DFT results

Calculations on the recoil ejection of HfCl from the surface of chlorinated monoclinic HfO₂(1̄11) (2.3 terminal Cl nm⁻², 6.9 bridging Cl nm⁻²) (single trajectory, 22.82 eV kick to the whole HfCl group along the outward normal (5 Hf-O and 1 Hf-Cl surface bonds, Hf 2.30 Å below the topmost atom), 1.31 nm² cell at 0 K, fragment taken as the kicked atoms with the ligands they carried, less any lost on the way) with r²SCAN molecular dynamics yield a peak binding force on the escaping fragment of 7.28 eV/Å and a Δz of the departing fragment at the maximum restoring force of 2.17 Å.